First-principles data

According to HSE06, Si on Ga's site with added H near the interface of SiO2 on the polar faces of GaN (3.3 Å into the GaN from interface 1, the Ga face, (0001), of GaN against SiO2) (remark: one site in one model; its depth differs with its charge; not checked against measurements) has a binding energy (positive if bound) relative to a free H atom (charge +1 before and after) of 0.96 eV.
According to HSE06, carbon on the oxygen site with added hydrogen near the interface of a-HfO2 on a-InGaZnO4 (0.9 Å into the amorphous InGaZnO4 from interface 1) (remark: one site in one model; includes a wider rearrangement of the stack; not checked against measurements) has a binding energy (positive if bound) relative to a free H atom (charge +2 before and after) of 0.92 eV, a binding energy (positive if bound) relative to a free H atom (charge +1 before and after) of 2.51 eV, a binding energy (positive if bound) relative to a free H atom (charge 0 before and after) of 1.71 eV and a binding energy (positive if bound) relative to a free H atom (charge -1 before and after) of 4.24 eV.
At the HISS level, a Si dangling bond (backed by two C and one O) with added H near the interface of SiO2 on 3C-SiC(001) (0.7 Å into the 3C-SiC from interface 1) (remark: one site in one model; a lower structure may be missing; the same calculation in HSE06 missed its lab check) shows a binding energy (positive if bound) relative to a free H atom (charge 0 before and after) of 3.87 eV, a binding energy (positive if bound) relative to a free H atom (Fermi level at the VBM of 3C-SiC) of 2.17 eV, a binding energy (positive if bound) relative to a free H atom (Fermi level at mid-gap of 3C-SiC) of 3.54 eV and a binding energy (positive if bound) relative to a free H atom (Fermi level at the CBM of 3C-SiC) of 3.87 eV.
According to r2SCAN, a silicon dangling bond back-bonded to three N atoms with an H atom added, near the interface of Si3N4 on the polar faces of Al0.25Ga0.75N (1.0 Å into the amorphous Si3N4 from interface 2, the N face, (000-1), of Al0.25Ga0.75N against Si3N4) (remark: one site in one model; a lower structure may be missing; a form with H as a separate proton is probably lower; not checked against measurements) has a binding energy (positive if bound) relative to a free H atom (charge 0 before and after) of 3.95 eV and a binding energy (positive if bound) relative to a free H atom (Fermi level at the VBM of Al0.25Ga0.75N) of 1.41 eV.
At the HSE06 level, an N vacancy with added H near the interface of Al2SiO5 on GaN(0001) (0.8 Å into the GaN from interface 2, the N face, (000-1), of GaN against Al2SiO5) (remark: one site in one model; its depth differs with its charge; not checked against measurements) shows a binding energy (positive if bound) relative to a free H atom (charge -1 before and after) of 2.63 eV and a binding energy (positive if bound) relative to a free H atom (charge -2 before and after) of 2.66 eV.
At the HISS level, Pt on Si's site with added H near the SiO2/Si(001) interface, model 3 (3.4 Å into the Si from interface 1) (remark: one site in one model; not checked against measurements) shows a binding energy (positive if bound) relative to a free H atom (charge +1 before and after) of 2.72 eV, a binding energy (positive if bound) relative to a free H atom (charge -1 before and after) of 2.71 eV, a binding energy (positive if bound) relative to a free H atom (charge -2 before and after) of 2.74 eV, a binding energy (positive if bound) relative to a free H atom (Fermi level at the VBM of Si) of 2.68 eV, a binding energy (positive if bound) relative to a free H atom (Fermi level at mid-gap of Si) of 2.35 eV and a binding energy (positive if bound) relative to a free H atom (Fermi level at the CBM of Si) of 2.71 eV.
According to r2SCAN, an O vacancy with added H near the interface of Al2O3 on As-terminated In0.5Ga0.5As(001) (1.8 Å into the amorphous Al2O3 from interface 1, the upper As-terminated (001) face of In0.5Ga0.5As against Al2O3) (remark: one site in one model; not checked against measurements) has a binding energy (positive if bound) relative to a free H atom (charge 0 before and after) of 2.55 eV, a binding energy (positive if bound) relative to a free H atom (charge -1 before and after) of 3.25 eV, a binding energy (positive if bound) relative to a free H atom (Fermi level at the VBM of In0.5Ga0.5As) of 2.88 eV, a binding energy (positive if bound) relative to a free H atom (Fermi level at mid-gap of In0.5Ga0.5As) of 2.78 eV and a binding energy (positive if bound) relative to a free H atom (Fermi level at the CBM of In0.5Ga0.5As) of 2.68 eV.
At the HSE06 level, N on O's site with added H near the interface of amorphous Al2O3 on ZnO(11-20) (2.3 Å into the ZnO from interface 1) (remark: one site in one model; the passivant doesn't stay bonded at the defect; not checked against measurements) shows a binding energy (positive if bound) relative to a free H atom (charge +3 before and after) of 3.57 eV and a binding energy (positive if bound) relative to a free H atom (charge +1 before and after) of 4.20 eV.